Computed values

orthorhombic Sc₄BS₃ (Cmmm), (201)-oriented surface, outermost layer Sc, subsurface Sc₂BS₃ by r2SCAN -> outward displacement of the outermost Sc atoms relative to the slab centre -0.26 Å
TlCu4Se3 (P4/mmm), (102) surface, ending in Cu over Cu and Se by r2SCAN -> outward displacement of the outermost Cu atoms relative to the slab centre -1.04 Å
monoclinic ordered CuBSe₀.₅S₁.₅ (C2), (301̄)-oriented surface, outermost layer S, subsurface Cu by r2SCAN -> outward displacement of the outermost S atoms relative to the slab centre 0.20 Å
orthorhombic KP (P2₁2₁2₁), (001)-oriented surface, outermost layer K, subsurface P by r²SCAN+rVV10 (remark: The ionisation energy lies outside the usual range, so it may be wrong) -> outward displacement of the outermost K atoms relative to the slab centre -0.12 Å
orthorhombic RhSr₂O₃ (Immm), (101)-oriented surface, outermost layer Sr, subsurface O by r2SCAN -> outward displacement of the outermost Sr atoms relative to the slab centre -0.24 Å
Sr2MgReO6 (C2/m), (20-1) surface, ending in half a plane of Mg over SrO2 by r2SCAN -> outward displacement of the outermost Mg atoms relative to the slab centre -0.31 Å
orthorhombic LaBO₃ (Pnma), (101)-oriented surface, outermost layer 2 O, subsurface La by r2SCAN -> outward displacement of the outermost O atoms relative to the slab centre -0.11 Å
trigonal NiMnSe₂O₈ (P3̄m1), (101̄1)-oriented surface, outermost layer half a layer of Ni, subsurface 2 O by r²SCAN+U -> outward displacement of the outermost Ni atoms relative to the slab centre -2.31 Å
trigonal SrGe₂ (P3̄m1), (011̄1)-oriented surface, outermost layer Ge, subsurface Sr by r2SCAN -> outward displacement of the outermost Ge atoms relative to the slab centre 0.13 Å
tetragonal Sc₄GeS₃ (I4/mmm), (101)-oriented surface, outermost layer half a layer of ScS, subsurface ScS and ScGe by r2SCAN -> outward displacement of the outermost S atoms relative to the slab centre 0.09 Å, outward displacement of the outermost Sc atoms relative to the slab centre -0.21 Å
trirutile-type TiLi₂F₆, (001)-oriented surface, outermost layer LiF₂, subsurface TiF₂ by r2SCAN -> outward displacement of the outermost F atoms relative to the slab centre -0.03 Å, outward displacement of the outermost Li atoms relative to the slab centre -0.20 Å
orthorhombic VBa₂N₃ (Cmce), (021)-oriented surface, outermost layer Ba, subsurface N, Ba, N, V, N and BaN₂ by r2SCAN -> outward displacement of the outermost Ba atoms relative to the slab centre -0.16 Å
monoclinic ZnBa₂SbP (P2₁/m), (101̄)-oriented surface, outermost layer Sb, subsurface Ba by r²SCAN+rVV10 -> outward displacement of the outermost Sb atoms relative to the slab centre -0.37 Å
ScAuGe (P63mc), (10-10) surface, ending in half a plane of Sc over AuGe by r2SCAN -> outward displacement of the outermost Sc atoms relative to the slab centre -0.50 Å
trigonal TiBiSbO₆ (P3̄1c), (0001)-oriented surface, outermost layer half a layer of Bi, subsurface 3 O by r2SCAN -> outward displacement of the outermost Bi atoms relative to the slab centre -0.39 Å
monoclinic C₆H₁₂N₂NiO₆ (P2₁), (101)-oriented surface, outermost layer H (out of CH), subsurface OH₃ (out of CONH₃), H, half a layer of H, H, CN (out of CONH₃), CN, CH, 2 H, C (out of CH) and Ni by r²SCAN+U+rVV10 -> outward displacement of the outermost H atoms relative to the slab centre -1.45 Å
orthorhombic InPd₃Ba₃ (Cmcm), (010)-oriented surface, outermost layer 2 Ba, subsurface Pd by r2SCAN -> outward displacement of the outermost Ba atoms relative to the slab centre -0.33 Å
hexagonal PuH₃ (P6₃/mmc), (0001)-oriented surface, outermost layer H, subsurface PuH by r2SCAN -> outward displacement of the outermost H atoms relative to the slab centre -0.02 Å
Ga4AsP3 (P-43m), (100) surface, ending in half a plane of AsP over 2 Ga by r2SCAN -> outward displacement of the outermost As atoms relative to the slab centre 0.11 Å, outward displacement of the outermost P atoms relative to the slab centre -0.02 Å
triclinic C₁₁H₁₀Cl₂CuIN₂S₂ (P1̄), (100)-oriented surface, outermost layer H (out of CH), subsurface S (out of CS), C (out of CH), H (out of CH), H, C, S, C (out of CS), C, C (out of CH) and H by r²SCAN+rVV10 -> outward displacement of the outermost H atoms relative to the slab centre 0.00 Å
BaCu2O3 (Cmmm), (111) surface, ending in O over Cu by r2SCAN -> outward displacement of the outermost O atoms relative to the slab centre -0.38 Å
AgIn2AsTe2 (I-4m2), (001) surface, ending in half a plane of Ag over Te by r²SCAN+rVV10 -> outward displacement of the outermost Ag atoms relative to the slab centre -1.44 Å
trigonal Bi₂AuPd (P3̄m1), (0001)-oriented surface, outermost layer half a layer of Au, subsurface Bi by r2SCAN -> outward displacement of the outermost Au atoms relative to the slab centre -0.22 Å
PtP2O6F2 (P-3), (01-13) surface, ending in F over half a plane of O, P, O, O, F, Pt and O by r²SCAN+rVV10 -> outward displacement of the outermost F atoms relative to the slab centre -0.09 Å
orthorhombic ordered TiGe₀.₅Si₁.₅ (Pmmn), (010)-oriented surface, outermost layer Ti₂GeSi₃, subsurface Ti₂GeSi₃ by r2SCAN -> outward displacement of the outermost Ti atoms relative to the slab centre -0.10 Å, outward displacement of the outermost Ge atoms relative to the slab centre 0.21 Å
tetragonal IrBa₂O₄ (I4/mmm), (001)-oriented surface, outermost layer O, subsurface Ba by r2SCAN -> outward displacement of the outermost O atoms relative to the slab centre 0.02 Å
orthorhombic CuYS₂ (Pnma), (101)-oriented surface, outermost layer S, subsurface Cu by r2SCAN -> outward displacement of the outermost S atoms relative to the slab centre 0.12 Å
trigonal Ga₂Co₃Mn (P3̄m1), (0001)-oriented surface, outermost layer half a layer of Ga, subsurface Co and Ga by r2SCAN -> outward displacement of the outermost Ga atoms relative to the slab centre 0.01 Å
Nb2RuPtSn2 (I-42d), (110) surface, ending in Nb2RuPtSn2 over Nb2RuPtSn2 by r2SCAN -> outward displacement of the outermost Nb atoms relative to the slab centre -0.15 Å, outward displacement of the outermost Sn atoms relative to the slab centre 0.22 Å, outward displacement of the outermost Pt atoms relative to the slab centre -0.14 Å, outward displacement of the outermost Ru atoms relative to the slab centre -0.14 Å
6H-A NiBa₃Sb₂O₉, (101̄0)-oriented surface, outermost layer half a layer of Ba₂Ni₂, subsurface O by r²SCAN+U -> outward displacement of the outermost Ni atoms relative to the slab centre -0.56 Å, outward displacement of the outermost Ba atoms relative to the slab centre -0.07 Å
monoclinic In₂CaBa₂P₄ (C2/m), (001)-oriented surface, outermost layer Ba, subsurface P by r²SCAN+rVV10 (remark: The ionisation energy lies outside the usual range, so it may be wrong) -> outward displacement of the outermost Ba atoms relative to the slab centre -0.46 Å
cubic Ga₄Mo (Im3̄m), (100)-oriented surface, outermost layer half a layer of Mo, subsurface 4 Ga by r2SCAN -> outward displacement of the outermost Mo atoms relative to the slab centre -0.07 Å